Calculated properties

With DFT (r2SCAN), we obtain for B<sub>4</sub>Ir<sub>2</sub>La<sub>2</sub>Rh<sub>3</sub> in Fmmm, No. 69 a mean imaginary part of the interband dielectric function from 800 to 2500 nm of 26.
With DFT (r2SCAN), we obtain for HN<sub>2</sub>NaO<sub>6</sub> in C2/c, No. 15 a principal component of the electric field gradient at the sodium site of 0.45 ×10²¹ V/m², a Na-site field-gradient asymmetry parameter of 0.48, a magnitude of C<sub>Q</sub>(Na) of 1.14 MHz, a highest pure quadrupole resonance frequency of sodium of 0.591 MHz, a principal component of the electric field gradient at the nitrogen site of 1.09 ×10²¹ V/m² and a N-site field-gradient asymmetry parameter of 0.04.
Calculations on Bi<sub>3</sub>InPt<sub>4</sub>Sr<sub>2</sub> in P-4m2, No. 115 with r2SCAN+rVV10 yield a number of electrons in occupied 5d states per Pt atom of 9.2, a centroid of the occupied Pt 5d PDOS (E<sub>F</sub> = 0) of -3.23 eV, a number of electrons in occupied 5s states per In atom of 1.4, a centroid of the occupied In 5s PDOS (E<sub>F</sub> = 0) of -5.83 eV, a number of electrons in occupied 5p states per In atom of 2.2 and a centroid of the occupied In 5p PDOS (E<sub>F</sub> = 0) of -3.05 eV.
Calculations on Mn2GaN in P63/mmc with DFT (r2SCAN) yield a maximum spin moment within an atomic sphere of 3.04 μ_B and a ΔE (lowest non-altermagnetic order minus lowest altermagnetic order) of -136 meV per magnetic atom.
Calculations on CoInNiSc in F-43m, No. 216 with DFT (r2SCAN) yield a plasma energy of 3.83 eV, a √⟨v_F²⟩ of 4.83 ×10⁵ m/s and an interconnect figure of merit ρλ of 16.8 ×10⁻¹⁶ Ω m².
Calculations on vanadium disulfide in R-3m, No. 166 with r2SCAN+rVV10 yield a spectral position of the reflectivity minimum of 420 nm and a reflectivity at the bottom of the spectral dip of 26 %.
With DFT (r2SCAN), we obtain for MgPd2Au8 in Immm an average Bader volume per Mg atom of 5.5 Å3, an average Bader volume per Pd atom of 15.4 Å3 and an average Bader volume per Au atom of 19.7 Å3.
With DFT (r2SCAN), we obtain for Ga<sub>2</sub>TiZr in Pmmm, No. 47 a DOS at the Fermi level of 0.58 per eV per atom.